crystal, space group, system, functional, remark, result, measured
Nb2O5, Pmmn, -, HSE06+D3, -, density ρ 4.588 g/cm^3; average nearest-neighbor distance 1.844 Å; unit-cell parameter a 3.797 Å; b 12.86 Å; cell parameter along the c axis 3.940 Å; mean nearest-neighbour (NN) distance of niobium for a coordination number of 5 1.957 Å, Nb2O5 (phase not stated): density = 4.47 g/cm³ (theoretical (fully dense))
Co3GaAlIn2, C2/m, -, SevenNet-l3i5 (machine-learned potential), -, aggregate shear-wave velocity V_S 2.418 km s⁻¹; θ_D from the mean sound velocity 326.1 K, -
Nb2Fe, I4/mmm, -, r2SCAN+rVV10, -, density of states within about 0.2 eV of the Fermi energy 0.670 states/eV per atom; ⟨v_F⟩ 4.170 10⁵ m/s; spin polarisation near the Fermi level 28.45 %; maximum site-projected spin moment 2.081 μ_B, -
TaNb4Ge3(101) surface, I4/mcm, d_slab = 9.1 Å, r²SCAN, -, average nearest-neighbor distance 2.648 Å; separation of the film's two opposite outermost atomic planes 7.558 Å; shortest interatomic contact 2.617 Å, -
ScTi2Co3, P4/mmm, "neutral cobalt on the titanium site, pure-element reservoirs, 24-atom supercell", r²SCAN, doubtful, E_f 1.48 eV, -
Sr2Au4Ge3As, P-4m2, "neutral germanium vacancy (4-fold site), pure-element reservoirs, 30-atom supercell", GGA-PBEsol, -, E_f 0.44 eV, -
ordered Hf0.5Ti1.5CoAu, Cm, -, r²SCAN, -, mean nearest-neighbour (NN) distance of hafnium for a coordination number of 6 2.689 Å; mean nearest-neighbour (NN) distance of titanium for a coordination number of 6 2.670 Å, -
Ti2ZnAl3(10-10) surface, P6_3/mmc, d_slab = 8.9 Å, BEEF-vdW, doubtful: it includes the strain energy of another functional's geometry, surface formation energy 1.73 J/m², -
Au3SbBi2, -, "(100) film, about 14 Å thick ({11-20} on the underlying hexagonal axes), with Pb for the outermost Bi", optB88-vdW, -, electron work function 4.21 eV, -
W2O3I4, P-1, "tellurium replacing iodine (site 3 of 3), 1 in every 16 substituted", rVV10, -, energy of substitution 1.17 eV, -
CaIrO3, P6_322, "rhodium replacing iridium, 1 in every 6 substituted", r2SCAN+SOC, -, energy of substitution -0.41 eV, -
NbFeNi2, I4/mmm, "V substituting for Nb, 1 in 9", r²SCAN, doubtful, energy of substitution -0.08 eV, -
Cs2AgAuCl2F4, Fmmm, -, OFR2, doubtful: it includes the strain energy of another functional's geometry, energy relative to the composition-weighted average of Cs2AgAuF6 and Cs2AgAuCl6 in their I4/mmm forms 34.11 meV/atom, -
Ta4WC5, -, "(100) surface slab, around 14 Å thick, {211} surface in the parent cubic setting", HISS, -, density of states within about 0.2 eV of the Fermi energy 0.342 states/eV per atom, -
Ti4Ni2P3, Amm2, "(010) surface, 21.4 Å film", optPBE-vdW, -, computed E_gap 0.00 eV, -
Mg2Cd2S3Se, Cm, "(010) surface, 10.3 Å film", PBEsol+D3(BJ), -, computed E_gap 2.14 eV, -
Mg3Pd4Sb, R-3m, "bismuth replacing antimony, 1 in every 4 substituted", optB88-vdW, -, density of states within about 0.4 eV of the Fermi energy 0.327 states/eV per atom, -
YNiP2, I-4m2, -, r²SCAN, -, formation enthalpy -1.16 eV/atom, -
Y2C3N6, C2/m, "ruthenium replacing yttrium, 1 in every 6 substituted", PBEsol+DMFT, -, maximum dynamically screened moment of a d shell in the paramagnetic state 0.885 μ_B; largest equal-time local magnetic moment of any d shell 1.447 μ_B, -
EuHgPb, P6_3mc, -, PBEsol+SOC, -, maximum site-projected spin moment 6.569 μ_B; magnitude of the largest atomic orbital magnetic moment 0.249 μ_B, -
Mo5RuIrAl, Pmm2, "neutral ruthenium on the iridium site, 32-atom supercell", HSE, -, density of states within about 0.4 eV of the Fermi energy 0.440 states/eV per atom, -
Mo4ReS8Se2, Cm, -, r2SCAN+D3(BJ), -, unit-cell parameter a 5.545 Å; b 16.01 Å; cell parameter along the c axis 6.472 Å; density ρ 5.942 g/cm^3; average nearest-neighbor distance 2.404 Å; angle between the a and c axes of the conventional cell 106.8 °, -
ordered Cd0.5Zn0.5S0.75Te0.25, Pm, "copper replacing zinc (next to 3 S and 1 Te), 1 in every 8 substituted", PET-MAD-S 1.6 (machine-learned potential), -, energy of substitution 1.38 eV, -
clinopyroxene NaFeGe2O6(001) surface, -, d_slab = 7.9 Å, r²SCAN, not the ground state, maximum site-projected spin moment 4.036 μ_B, -
FeRh5Ga4(110) surface, P4/mmm, d_slab = 8.4 Å, r²SCAN, -, surface formation energy 1.55 J/m², -
Co6NiCu5, Pm, "manganese replacing cobalt (site 3 of 6), 1 in every 12 substituted", GGA-PBEsol, -, density of states within about 0.4 eV of the Fermi energy 1.037 states/eV per atom; spin polarisation near the Fermi level -55.95 %; total magnetization of the cell 21.43 μ_B; maximum site-projected spin moment 2.728 μ_B, -
ScBiS2, P1, "neutral sulfur vacancy (site 2 of 4), pure-element reservoirs, 32-atom supercell", r2SCAN+SOC, doubtful: it includes the strain energy of another functional's geometry, E_f 2.06 eV, -
Heusler ScPd2Al, Fm-3m, "(110) surface, 8.9 Å film", GGA-PBEsol, -, electron work function 4.03 eV, -
Pb2Bi2S5, P-3m1, -, LDA, -, m_e* 0.22 mₑ, -
BSe, R-3m, "two-dimensional crystal, 2-layer stack", r2SCAN+D3(BJ), -, valence band maximum below the vacuum level 5.44 eV, -
ScNbO4(010) surface, C2/c, d_slab = 10.5 Å, GGA-PBEsol, "doubtful: the cells may differ in a second way, such as a distortion that only some of them made, so their differences needn't come from the stated change", valence band maximum below the vacuum level 6.65 eV, -
Y3Si2, P4/mbm, -, HISS, -, density of states within about 0.4 eV of the Fermi energy 0.605 states/eV per atom, -